Computed values

## (100)-oriented 180° domain boundary in polar orthorhombic ZrO₂, space group Pca2_1, with the tetragonal pattern kept and the polar layers in register
r2SCAN+rVV10 results
mean bond length of Zr (inside a domain): 2.160 Å
mean bond length of Zr (at the wall): 2.160 Å
mean bond length of Zr (at the moving wall's transition state): 2.161 Å